DFT results

two-atom system of uncharged V and Tl in free space, lowest state found, E_int/Vnn, with Vnn the nuclear repulsion energy by scalar-relativistic r²SCAN (remark: not checked against measurements; r2SCAN's free V atom has a configuration that isn't the lowest in CCSD(T); lacks spin-orbit coupling, which matters here) → V(r)/[Z₁Z₂e²/(4πε₀r)] at a separation of 1.6 Å 0.000958, V(r)/[Z₁Z₂e²/(4πε₀r)] at a separation of 1.8 Å 0.000435, V(r)/[Z₁Z₂e²/(4πε₀r)] at a separation of 2 Å 0.000141, V(r)/[Z₁Z₂e²/(4πε₀r)] at a separation of 2.2 Å -1.79e-05, V(r)/[Z₁Z₂e²/(4πε₀r)] at a separation of 2.4 Å -9.69e-05
two-atom system of uncharged Si and Kr in free space, lowest state found, E_int/Vnn, with Vnn the nuclear repulsion energy by scalar-relativistic r²SCAN (remark: not checked against measurements) → V(r)/[Z₁Z₂e²/(4πε₀r)] at a separation of 1.1 Å 0.0111, V(r)/[Z₁Z₂e²/(4πε₀r)] at a separation of 1.2 Å 0.00830, V(r)/[Z₁Z₂e²/(4πε₀r)] at a separation of 1.3 Å 0.00610, V(r)/[Z₁Z₂e²/(4πε₀r)] at a separation of 1.4 Å 0.00444, V(r)/[Z₁Z₂e²/(4πε₀r)] at a separation of 1.5 Å 0.00320, V(r)/[Z₁Z₂e²/(4πε₀r)] at a separation of 1.6 Å 0.00230
an isolated pair of neutral Ca and Y atoms, lowest electronic state found, the interaction energy over the bare nuclei's repulsion by scalar-relativistic r²SCAN (remark: not checked against measurements) → V(r)/[Z₁Z₂e²/(4πε₀r)] at a separation of 0.6 Å 0.0434, V(r)/[Z₁Z₂e²/(4πε₀r)] at a separation of 0.7 Å 0.0315, V(r)/[Z₁Z₂e²/(4πε₀r)] at a separation of 0.8 Å 0.0230, V(r)/[Z₁Z₂e²/(4πε₀r)] at a separation of 0.9 Å 0.0166, V(r)/[Z₁Z₂e²/(4πε₀r)] at a separation of 1 Å 0.0121, V(r)/[Z₁Z₂e²/(4πε₀r)] at a separation of 1.1 Å 0.00893
two-atom system of uncharged He and Re in free space, lowest state found, E_int/Vnn, with Vnn the nuclear repulsion energy by scalar-relativistic r²SCAN (remark: not checked against measurements; lacks spin-orbit coupling, which matters here) → V(r)/[Z₁Z₂e²/(4πε₀r)] at a separation of 2 Å 0.000769, V(r)/[Z₁Z₂e²/(4πε₀r)] at a separation of 2.2 Å 0.000544, V(r)/[Z₁Z₂e²/(4πε₀r)] at a separation of 2.4 Å 0.000386, V(r)/[Z₁Z₂e²/(4πε₀r)] at a separation of 2.6 Å 0.000272, V(r)/[Z₁Z₂e²/(4πε₀r)] at a separation of 2.8 Å 0.000190, V(r)/[Z₁Z₂e²/(4πε₀r)] at a separation of 3 Å 0.000132